Computed values

Q: What does MVS give for Sn substituting for Ge in Zr3Nb2Ge3 [P63/mcm] (1 in 12)?
A: The density of states within about 0.4 eV of the Fermi level is 0.538 states/eV per atom.

Q: What does PBEsol give for a neutral iron antisite on the germanium site in HfFeGe [P4/nmm] (calculated in a cell of 24 atoms) (remark: doubtful: the average over energy may be far from the value at the Fermi level itself, and can even change the other way)?
A: The density of states within about 0.4 eV of the Fermi level is 0.853 states/eV per atom.

Q: What does HISS give for a neutral Ni-on-Al antisite (next to 3 Ni) in NiAgAl3 [R3m] (35-atom cell)?
A: The density of states within about 0.4 eV of the Fermi level is 0.334 states/eV per atom.

Task: estimate the r2SCAN result for SrMg₉Y₂ [C2/m].
Answer: density of states within about 0.4 eV of the Fermi level 0.738 states/eV per atom

Q: What does PBEsol give for Zn₄CdS₃Se₂ [Immm]?
A: The density of states within about 0.4 eV of the Fermi level is 0.276 states/eV per atom.

Task: estimate the r2SCAN result for V₂Ru₃Ir₃ [P6̄m2].
Answer: density of states within about 0.4 eV of the Fermi level 1.013 states/eV per atom

Task: estimate the rMS-RPBEl result for Au₂Zn₂In [I4/mmm].
Answer: density of states within about 0.4 eV of the Fermi level 0.319 states/eV per atom

Task: estimate the PBEsol result for a neutral yttrium antisite on the gold site (site 2 of 3) in Y₄Au₃Zn [Pmm2] (calculated in a cell of 32 atoms).
Answer: density of states within about 0.4 eV of the Fermi level 0.893 states/eV per atom

Task: estimate the r2SCAN result for a neutral Ir-on-Ga antisite in Zr4IrGa [P4/mcc] (24-atom cell).
Answer: density of states within about 0.4 eV of the Fermi level 1.149 states/eV per atom

Task: estimate the OFR2 result for Ni₅AuCu₂In₄ [P3m1].
Answer: density of states within about 0.4 eV of the Fermi level 0.525 states/eV per atom

Task: estimate the r2SCAN+rVV10 result for iron at the ruthenium position in Sc₂RuAgC [P4/mmm] (on 1 of 6 sublattice sites).
Answer: density of states within about 0.4 eV of the Fermi level 0.492 states/eV per atom, spin polarisation near the Fermi level -7.00 %, net spin moment of the cell 1.96 μB and largest spin moment on one atom 2.217 μB

Task: estimate the HSE06 result for vanadium at the hafnium position in Ba₂YHfO₆ [Fm3̄m] (on 1 of 4 sublattice sites) (remark: doubtful: the cell isn't fully relaxed).
Answer: density of states within about 0.4 eV of the Fermi level 0.327 states/eV per atom, spin polarisation near the Fermi level -74.81 %, net spin moment of the cell 3 μB and largest spin moment on one atom 0.209 μB

Task: estimate the TASK result for ScNi₆P₄ [P6̄m2].
Answer: density of states within about 0.4 eV of the Fermi level 0.474 states/eV per atom

Task: estimate the PBEsol result for iridium at the cobalt position (next to 4 Co and 8 Pt) in FeCo₃Pt₄ [I4/mmm] (on 1 of 12 sublattice sites).
Answer: density of states within about 0.4 eV of the Fermi level 1.070 states/eV per atom, spin polarisation near the Fermi level -44.42 % and largest spin moment on one atom 3.082 μB

Q: What does r2SCAN+SOC give for a neutral C interstitial in HfTi3C2 [P63/mmc] (48-atom cell) (remark: doubtful: the cells may differ in a second way, such as a distortion that only some of them made, so their differences needn't come from the stated change)?
A: The density of states within about 0.4 eV of the Fermi level is 0.541 states/eV per atom.

Q: What does BEEF-vdW give for Bi₃SbTe₂ [C2/c]?
A: The density of states within about 0.4 eV of the Fermi level is 0.598 states/eV per atom.